DFT results

- alpha-aluminum(III) oxide (R-3c, No. 167), H in an interstitial position, defect charge of +1: r²SCAN + T-matrix (remark: not checked against measurements; the defect's scattering is probably a little low; a charged defect's resonance can depend on the cell's size) lowest resonant phonon-scattering frequency (sharp or broad, from the scattering phase shifts) 9.1 THz
- a Si dangling bond (backed by two Si and one Ge) with added H near the interface of nitrided SiO2 on Si0.75Ge0.25(110) strained to Si, 1.0 Å into the Si0.75Ge0.25 from interface 2: r²SCAN (remark: one site in one model; a lower structure may be missing; the same calculation in HSE06 missed its lab check) binding energy (positive if bound) relative to interstitial H 9.5 Å into the Si0.75Ge0.25 (Fermi level at the VBM of Si0.75Ge0.25) 2.31 eV, binding energy (positive if bound) relative to interstitial H 9.5 Å into the Si0.75Ge0.25 (Fermi level at mid-gap of Si0.75Ge0.25) 2.59 eV, binding energy (positive if bound) relative to interstitial H 9.5 Å into the Si0.75Ge0.25 (Fermi level at the CBM of Si0.75Ge0.25) 2.24 eV